Simulation summary

Ag₄CdHgBr₈ (space group Amm2, orthorhombic)
functional: PET-OMAD-S (machine-learned potential)
shear modulus (Hill average): 3.63 GPa
Young's modulus (Hill average): 9.70 GPa
highest zone-centre vibration of the computed cell: 177.3 cm⁻¹
energy of mixing from Ag2HgBr4 and Ag2CdBr4 in the I-42m structure: 0.040 meV/atom
Poisson's ratio (Hill average): 0.336
longitudinal speed of sound in a polycrystal: 1.666 km/s

Mg3Zn4Cd2Se9 (space group Cm)
functional: PET-MAD-S 1.6 (machine-learned potential)
shear modulus (Hill average): 21.37 GPa
Young's modulus (Hill average): 56.49 GPa
highest zone-centre vibration of the computed cell: 308.7 cm⁻¹
energy of mixing from MgCd2Se3 and MgZn2Se3 in the P3m1 structure: -0.172 meV/atom
Poisson's ratio (Hill average): 0.322
longitudinal speed of sound in a polycrystal: 4.179 km/s

Mn₄ZnGaC₂ (space group P6̄m2, hexagonal)
functional: PET-OMat-S (machine-learned potential)
shear modulus (Hill average): 85.93 GPa
Young's modulus (Hill average): 217.3 GPa
elastic constant C11: 265.0 GPa
elastic constant C12: 92.42 GPa
elastic constant C13: 104.3 GPa
elastic constant C33: 252.0 GPa

NbNiSi2 (space group P4/nmm)
functional: MACE-MPA-0 (machine-learned potential)
shear modulus (Hill average): 101.4 GPa
Young's modulus (Hill average): 254.9 GPa
elastic constant C11: 286.6 GPa
elastic constant C12: 162.4 GPa
elastic constant C13: 117.5 GPa
elastic constant C33: 231.6 GPa

PbZrO₃ (space group R3c, rhombohedral)
functional: MACE-MPA-0 (machine-learned potential)
shear modulus (Hill average): 43.61 GPa
Young's modulus (Hill average): 110.4 GPa
elastic constant C11: 177.5 GPa
elastic constant C12: 64.31 GPa
elastic constant C13: 31.52 GPa
elastic constant C33: 119.7 GPa

Mg₂Pd₂Ga₃ (space group C2/m, monoclinic)
functional: MACE-MPA-0 (machine-learned potential)
shear modulus (Hill average): 29.94 GPa
Young's modulus (Hill average): 79.38 GPa
Poisson's ratio (Hill average): 0.326
longitudinal speed of sound in a polycrystal: 4.254 km/s
transverse speed of sound in a polycrystal: 2.163 km/s
elastic Debye temperature: 278.3 K

MgBeCd₂Te₄ (space group Cm, monoclinic)
functional: PET-OMat-S (machine-learned potential)
shear modulus (Hill average): 15.84 GPa
Young's modulus (Hill average): 41.73 GPa
Poisson's ratio (Hill average): 0.317
longitudinal speed of sound in a polycrystal: 3.453 km/s
transverse speed of sound in a polycrystal: 1.786 km/s
elastic Debye temperature: 187.2 K

RhSeI (space group P21/m)
functional: rev-vdW-DF2
shear modulus (Hill average): 15.95 GPa
Young's modulus (Hill average): 40.86 GPa
Poisson's ratio (Hill average): 0.281

FePt₃Cu₂ (space group Cmmm, orthorhombic)
functional: PET-OMat-S (machine-learned potential)
shear modulus (Hill average): 67.70 GPa
Young's modulus (Hill average): 180.6 GPa
Poisson's ratio (Hill average): 0.334
longitudinal speed of sound in a polycrystal: 4.213 km/s
transverse speed of sound in a polycrystal: 2.106 km/s
elastic Debye temperature: 292.3 K

Sc7AlN8 (space group R-3m)
functional: SevenNet-0+D3(BJ) (machine-learned potential)
shear modulus (Hill average): 112.1 GPa
Young's modulus (Hill average): 286.4 GPa
elastic constant C11: 354.3 GPa
elastic constant C12: 144.3 GPa
elastic constant C13: 137.8 GPa
elastic constant C33: 380.2 GPa

La₃PdPtGe₂ (space group C2/c, monoclinic)
functional: PET-MAD-S 1.6 (machine-learned potential)
shear modulus (Hill average): 22.56 GPa
Young's modulus (Hill average): 60.04 GPa
highest zone-centre vibration of the computed cell: 201.3 cm⁻¹
energy of mixing from La3Pd2Ge2 and La3Pt2Ge2 in the Immm structure: -0.041 meV/atom
Poisson's ratio (Hill average): 0.331
longitudinal speed of sound in a polycrystal: 3.322 km/s

MgY₃Ir₂RhZn₂ (space group Amm2, orthorhombic)
functional: PET-MAD-S 1.6 (machine-learned potential)
shear modulus (Hill average): 37.06 GPa
Young's modulus (Hill average): 99.00 GPa
Poisson's ratio (Hill average): 0.336
longitudinal speed of sound in a polycrystal: 4.154 km/s
transverse speed of sound in a polycrystal: 2.066 km/s
elastic Debye temperature: 257.3 K

LaAsP (space group P2₁/c, monoclinic)
functional: PET-MAD-S 1.6 (machine-learned potential)
shear modulus (Hill average): 36.96 GPa
Young's modulus (Hill average): 92.01 GPa
Poisson's ratio (Hill average): 0.245

BaY₂O₂ (space group I4/mmm, tetragonal)
functional: SevenNet-0 (machine-learned potential)
remark: doubtful: it relaxed to a cell whose proportions differ from the given one's by over 8%
shear modulus (Hill average): 11.20 GPa
Young's modulus (Hill average): 30.83 GPa
elastic constant C11: 75.86 GPa
elastic constant C12: 58.38 GPa
elastic constant C13: 30.71 GPa
elastic constant C33: 35.84 GPa

Hf₅TaC₆ (space group C2/m, monoclinic)
functional: PET-OMAD-S (machine-learned potential)
shear modulus (Hill average): 171.1 GPa
Young's modulus (Hill average): 415.8 GPa
Poisson's ratio (Hill average): 0.215
longitudinal speed of sound in a polycrystal: 5.966 km/s
transverse speed of sound in a polycrystal: 3.595 km/s
elastic Debye temperature: 517.4 K

Ga4B2N4AsP (space group Cm)
functional: PBEsol
shear modulus (Hill average): 104.8 GPa
Young's modulus (Hill average): 260.0 GPa
highest zone-centre vibration of the computed cell: 838.2 cm⁻¹
energy of mixing from Ga2BN2P and Ga2BN2As in the Imm2 structure: 1.562 meV/atom
Poisson's ratio (Hill average): 0.241
Vickers hardness (empirical estimate): 15.82 GPa

In₄GaAsSb₄ (space group I4̄m2, tetragonal)
functional: SevenNet-l3i5 (machine-learned potential)
shear modulus (Hill average): 14.66 GPa
Young's modulus (Hill average): 38.82 GPa
elastic constant C11: 59.61 GPa
elastic constant C12: 22.47 GPa
elastic constant C13: 29.08 GPa
elastic constant C33: 51.35 GPa

BaSrIn₄P₄ (space group P2/m, monoclinic)
functional: PBEsol
shear modulus (Hill average): 34.00 GPa
Young's modulus (Hill average): 84.47 GPa
highest zone-centre vibration of the computed cell: 305.4 cm⁻¹
energy of mixing from SrIn2P2 and BaIn2P2 in the R-3m structure: 3.298 meV/atom
Poisson's ratio (Hill average): 0.242
longitudinal speed of sound in a polycrystal: 4.447 km/s

Y₃ScAl₂N₆ (space group C2/m, monoclinic)
functional: MACE-MPA-0 (machine-learned potential)
shear modulus (Hill average): 89.07 GPa
Young's modulus (Hill average): 223.0 GPa
highest zone-centre vibration of the computed cell: 631.4 cm⁻¹
energy of mixing from Sc2AlN3 and Y2AlN3 in the C2/m structure: 34.04 meV/atom
Poisson's ratio (Hill average): 0.252
longitudinal speed of sound in a polycrystal: 7.391 km/s

Bi₂Te₂S (space group C2/m, monoclinic)
functional: SevenNet-l3i5+D3(BJ) (machine-learned potential)
shear modulus (Hill average): 17.30 GPa
Young's modulus (Hill average): 44.46 GPa
elastic constant C11: 67.69 GPa
elastic constant C12: 25.22 GPa
elastic constant C13: 25.24 GPa
elastic constant C33: 37.30 GPa

Y₃Lu₃Ru₄Ni₂ (space group I4/mmm, tetragonal)
functional: PET-OMat-S (machine-learned potential)
shear modulus (Hill average): 44.88 GPa
Young's modulus (Hill average): 117.9 GPa
highest zone-centre vibration of the computed cell: 192.5 cm⁻¹
energy of mixing from Y3Ru2Ni and Lu3Ru2Ni in the P4/mmm structure: 4.864 meV/atom
Poisson's ratio (Hill average): 0.314
longitudinal speed of sound in a polycrystal: 4.146 km/s

BaScAuSe3 (space group P21/m)
functional: PBEsol
shear modulus (Hill average): 23.94 GPa
Young's modulus (Hill average): 61.98 GPa
Poisson's ratio (Hill average): 0.294
longitudinal speed of sound in a polycrystal: 3.447 km/s
transverse speed of sound in a polycrystal: 1.861 km/s

NaZn₂AlSeS₃ (space group Cm, monoclinic)
functional: PET-MAD-S 1.6 (machine-learned potential)
shear modulus (Hill average): 21.61 GPa
Young's modulus (Hill average): 57.53 GPa
highest zone-centre vibration of the computed cell: 433.6 cm⁻¹
Poisson's ratio (Hill average): 0.331
longitudinal speed of sound in a polycrystal: 5.030 km/s
transverse speed of sound in a polycrystal: 2.529 km/s

Y₄Sb₃Bi (space group Pm3̄m, cubic)
functional: PET-OMat-S (machine-learned potential)
shear modulus (Hill average): 30.02 GPa
Young's modulus (Hill average): 76.34 GPa
elastic constant C11: 132.1 GPa
elastic constant C12: 17.39 GPa
elastic constant C44: 18.86 GPa
Poisson's ratio (Hill average): 0.271